{"formula": "rhombohedral Zn3LuCsSe5", "sg": "R3m", "xc": "r2SCAN meta-GGA", "net magnetic moment [μB/atom]": 0.0}
{"formula": "tetragonal PbRh2P2", "sg": "I4/mmm", "xc": "r2SCAN meta-GGA", "net magnetic moment [μB/atom]": 0.0}
{"formula": "BaCl2", "sg": "Fm-3m", "xc": "r²SCAN+U", "net magnetic moment [μB/atom]": 0.0}
{"formula": "Sr4Mn2Ga2O11", "sg": "Cmmm", "xc": "r2SCAN meta-GGA", "net magnetic moment [μB/atom]": 0.0}
{"formula": "rhombohedral Pt3B2", "sg": "R-3c", "xc": "r2SCAN meta-GGA", "net magnetic moment [μB/atom]": 0.0}
{"formula": "hexagonal MnZrGe", "sg": "P-62m", "xc": "r2SCAN meta-GGA", "net magnetic moment [μB/atom]": 1.0}
{"formula": "Tl2NiCrCl6", "sg": "P4/mmm", "xc": "r²SCAN+U", "net magnetic moment [μB/atom]": 0.2}
{"formula": "tetragonal In3Ho5", "sg": "I4/m", "xc": "r2SCAN meta-GGA", "remark": "4f moments left out; the magnetic order is undecided", "net magnetic moment [μB/atom]": 0.2}
{"formula": "trigonal K6Te5", "sg": "P31m", "xc": "DFT (PBE)", "net magnetic moment [μB/atom]": 0.0}
{"formula": "tetragonal AuLiF4", "sg": "I4/mcm", "xc": "r2SCAN meta-GGA", "net magnetic moment [μB/atom]": 0.0}
{"formula": "orthorhombic Ni4MnTh", "sg": "Cccm", "xc": "r2SCAN meta-GGA", "net magnetic moment [μB/atom]": 0.8}
{"formula": "2H-NiSrO3", "xc": "r²SCAN+rVV10", "net magnetic moment [μB/atom]": 0.0}
{"formula": "rhombohedral Mo2K3F9", "sg": "R3m", "xc": "DFT (PBE)", "net magnetic moment [μB/atom]": 0.0}
{"formula": "YCuOSe", "sg": "P4/mmm", "xc": "r²SCAN+rVV10", "net magnetic moment [μB/atom]": 0.0}
{"formula": "tetragonal CsHAs2O6", "sg": "I-4", "xc": "r2SCAN meta-GGA", "net magnetic moment [μB/atom]": 0.0}
{"formula": "monoclinic SnLi2Rb2O4", "sg": "C2/m", "xc": "HSE06 hybrid DFT", "net magnetic moment [μB/atom]": 0.0}
{"formula": "orthorhombic Nb4CsCl11", "sg": "Pmma", "xc": "r²SCAN+rVV10", "net magnetic moment [μB/atom]": 0.0}
{"formula": "RbLaSe4", "sg": "P4/nbm", "xc": "DFT (PBE)", "net magnetic moment [μB/atom]": 0.0}
{"formula": "tetragonal Al2CuTi", "sg": "P4/mmm", "xc": "r2SCAN meta-GGA", "net magnetic moment [μB/atom]": 0.0}
{"formula": "SrBe2F6", "sg": "I4/mcm", "xc": "HSE06 hybrid DFT", "net magnetic moment [μB/atom]": 0.0}
{"formula": "cubic InNbNi2", "sg": "Fm-3m", "xc": "r2SCAN meta-GGA", "net magnetic moment [μB/atom]": 0.0}
{"formula": "tetragonal Nb5Se2", "sg": "I4/mmm", "xc": "r2SCAN meta-GGA", "net magnetic moment [μB/atom]": 0.0}
{"formula": "Rh3CuGa2", "sg": "P-3m1", "xc": "r2SCAN meta-GGA", "net magnetic moment [μB/atom]": 0.0}
{"formula": "orthorhombic ordered MnSb0.5As0.5", "sg": "Pnma", "xc": "r2SCAN meta-GGA", "net magnetic moment [μB/atom]": 1.9}
{"formula": "orthorhombic TaUO5", "sg": "P2221", "xc": "r²SCAN+rVV10", "net magnetic moment [μB/atom]": 0.0}
{"formula": "tetragonal HfSr2S4", "sg": "I4/mmm", "xc": "r²SCAN+rVV10", "net magnetic moment [μB/atom]": 0.0}
{"formula": "tetragonal Rh5CoMg2B2", "sg": "P4/mbm", "xc": "r2SCAN meta-GGA", "net magnetic moment [μB/atom]": 0.3}
{"formula": "monoclinic ZnK2SiTe4", "sg": "C2", "xc": "r2SCAN meta-GGA", "net magnetic moment [μB/atom]": 0.0}
{"formula": "Ba2Pa2O7", "sg": "I4/mmm", "xc": "r2SCAN meta-GGA", "net magnetic moment [μB/atom]": 0.0}
{"formula": "rhombohedral CrSb3O6", "sg": "R3c", "xc": "r²SCAN+U", "net magnetic moment [μB/atom]": 0.0}
{"formula": "BaMnTeO6", "sg": "Imma", "xc": "r²SCAN+U", "net magnetic moment [μB/atom]": 0.0}
{"formula": "hexagonal In2BePd6", "sg": "P-62m", "xc": "r2SCAN meta-GGA", "net magnetic moment [μB/atom]": 0.0}